DFT results

ωB97M-V//ωB97X-D3(BJ) predicts that the gas-phase ion-pair formation e⁻ + Ta(NtBu)(NEt2) → Ta(NEt2)⁻ + NtBu⁺ (rearranged) + e⁻ (remark: not checked against measurements) has a thermochemical reaction threshold ΔE(0 K) of 11.65 eV.

PBEsol + a wind-force scattering model gives the migration of a lattice Si atom into a neighboring V_Si site in lutetium monosilicide (space group Cmcm) (4.13 Å jump with fractional vector -1, 0, 0) (remark: the same calculation in r2SCAN missed its lab check; its sign is often wrong in transition metals) an electron-wind parameter K = ρZ_wind for I ∥ jump vector, counted negative when the wind drives the atom along the electron flow of -220 μΩ-cm.

r2SCAN+rVV10//rev-vdW-DF2 gives *TaF$_{4}$ → *TaF$_{3}$ + *F on TaSi$_{2}$(10-12) (Si-terminated) (remark: the same calculation in rev-vdW-DF2 missed its lab check; the barrier may be far too high, as the path may not begin at the reactant's lowest pose) an E$_{TS}$ − E$_{IS}$, with the adsorbed reactant as initial state of 0.76 eV.

r²SCAN predicts that a Zn atom (bonded to 4 O; 3.66 Å from the defect) at interstitial H (charge +1; as a hydroxyl; nearest metals Zn at 2.5 Å, Zn at 2.7 Å, Zn at 2.8 Å, Ga at 2.8 Å and Ga at 3.1 Å) in amorphous GaZnO_x (Ga/Zn = 1/2) (remark: not checked against measurements; a learned potential made the glass; includes a lasting rearrangement of the glass; without the cell's charged background, about 0.2 eV higher per unit of positive charge; with the core hole its sign may differ) has a Zn 1s XPS binding energy shift (initial-state approximation) referenced to the mean of all Zn sites in the defect-free film of -0.60 eV and an initial-state contribution to the Zn 1s binding energy shift, referenced to the same atom with no defect present of -0.09 eV.

r2SCAN on r2SCAN+rVV10 geometries gives the reaction Si-N + NH3 → Si-NH2 + H-N of one molecule with one Si-N bond in hydrogenated amorphous silicon carbonitride (SiCN:H) with 21% H (modelled as Si46N32C26H28) (at the bond with the lowest transition state found) (remark: barely checked against measurements; the glass is a bond-switching model; this glass's gap and easiest reactions may be those of defects; probably about 0.2 eV too low, to judge by coupled cluster on molecules; the molecule may have easier ways to react) an activation barrier ΔE‡ referenced to the molecule's most stable precursor state at the bond of 0.28 eV.

ωB97M-V//r2SCAN+rVV10 gives HCl on the bare surface of amorphous Al$_{2}$O$_{3}$ (coverage 0.90 per nm², intact) (remark: not checked against measurements; one small patch, and a learned potential made the glass; at best metastable, as a reacted form is lower in r2SCAN+rVV10) an adsorption energy, negative when adsorption is favourable of -0.60 eV.

r2SCAN with semicore states gives an O atom (bonded to 3 In and 1 Zn at 2.01 to 2.36 Å) in amorphous In-Ga-Zn oxide (In:Ga:Zn = 2:1:3) (defect-free, quenched sample 1) (remark: such values missed their lab check; a learned potential made the glass) a ¹⁷O C_Q of 1.99 MHz.

r2SCAN + Boltzmann transport with a constant relaxation time predicts that B1 yttrium monotelluride (r2SCAN structure) (remark: this method missed its lab check on Hall coefficients for a constant mean free path; without dispersion, so weakly bound layers or chains may lie too far apart; the lattice has imaginary phonons at 295 K in one or more functionals) has an ordinary Hall coefficient for ω$_{cτ}$ ≪ 1 at 295 K (R$_{H}$ < 0 for electrons) of -2.85 ×10⁻¹⁰ m³/C.

harmonic transition-state theory on rev-vdW-DF2 gives the reaction SiF2I* → SiF2* + I* on Co/Si-terminated CoSi(100) (remark: this method missed its lab check on barriers) a base-10 logarithm of the forward reaction rate constant in s⁻¹ at 200 °C of 10.8, a base-10 logarithm of the forward reaction rate constant in s⁻¹ at 300 °C of 11.2, a base-10 logarithm of the forward reaction rate constant in s⁻¹ at 400 °C of 11.4 and a log10 of the backward rate constant in site⁻¹ s⁻¹ at 300 °C and unit coverages of 12.0.

scalar-relativistic ωB97M-V gives an isolated neutral Pd–Bi atom pair (lowest electronic state found, relative to the separate atoms) (remark: not checked against measurements; lacks spin-orbit coupling, which matters here) an interaction energy at a separation of 1.2 Å of 138.7 eV, an interaction energy at a separation of 1.3 Å of 90.01 eV, an interaction energy at a separation of 1.4 Å of 57.76 eV, an interaction energy at a separation of 1.5 Å of 36.81 eV, an interaction energy at a separation of 1.6 Å of 23.17 eV and an interaction energy at a separation of 1.8 Å of 8.396 eV.

vdW-DF2 predicts that Mo(CO)₆ on clean NiAl(110) (coverage 1.08 per nm², intact) (remark: the same calculation in r2SCAN+rVV10 missed its lab check; at best metastable, as a reacted form is lower in r2SCAN+rVV10) has an adsorption energy, negative when adsorption is favourable of 0.77 eV.

r²SCAN gives an O atom (bonded to 3 In and 1 Zn; 2.69 Å from the defect) at interstitial H (charge -1; as a hydroxyl; nearest metals Ga at 2.3 Å, In at 2.5 Å, Ga at 2.6 Å, In at 2.8 Å and Ga at 2.9 Å) in amorphous mixed oxide of indium, gallium and zinc in the atomic proportions 1:2:1 (remark: not checked against measurements; a learned potential made the glass; it may ionize in a larger cell; metals trap two of the electrons, and in HSE06 such forms are almost never as stable as charge +1; includes a lasting rearrangement of the glass; without the cell's charged background, about 0.2 eV higher per unit of positive charge; with the core hole its sign may differ) an O 1s XPS binding energy shift (initial-state approximation) referenced to the mean of all O sites in the defect-free film of 0.08 eV and an initial-state contribution to the O 1s binding energy shift, referenced to the same atom with no defect present of -0.18 eV.

HSE06 on r2SCAN geometries (VASP) predicts that helium interstitial at an intrinsic-type stacking fault with (111) fault plane in indium phosphide (space group F-43m) (charge 0, relative to its lowest site in the bulk) (remark: not checked against measurements) has a site energy at 1.8 Å from the fault center toward the anion face, next to 3 In and 3 P of -0.186 eV.

RPBE predicts that the Σ3 (111)[1-10] symmetric tilt CSL boundary in CsCl-type RhAl with Rh substituted by Ti (one solute atom per 0.61 nm²) (remark: not checked against measurements; the fracture surfaces are metastable) has a Δ(2γ_int) per solute atom in the Rice-Wang model, solute in the as-cleaved position (negative = embrittling) of -0.44 eV.

r2SCAN+rVV10 gives polar orthorhombic (Pca21) HfO2 with La on 12.5% of the cation sites and compensating vacancies on 3.12% of the O sites, with the dopants clustered on neighbouring sites (stress-free, Hf28La4O62 cell) (remark: the polar phase is strongly distorted) a ⟨ε^S⟩, static relative permittivity of 27.0, an ε$_{a}$ at fixed strain (static, long axis) of 21.9, an ε$_{b}$ at fixed strain (static) of 30.4 and a static dielectric constant parallel to the polarization axis c at constant strain of 28.5.

harmonic transition-state theory on optB88-vdW//rev-vdW-DF2 gives CHCHCHC(ads) → CCHCHC(ads) + H(ads) on Al-terminated γ-TiAl(110) (remark: the same calculation in rev-vdW-DF2 missed its lab check on barriers) a base-10 logarithm of the forward reaction rate constant in s⁻¹ at 200 °C of 7.7, a base-10 logarithm of the forward reaction rate constant in s⁻¹ at 300 °C of 8.7, a base-10 logarithm of the forward reaction rate constant in s⁻¹ at 400 °C of 9.4 and a log10 of the backward rate constant in site⁻¹ s⁻¹ at 300 °C and unit coverages of 4.7.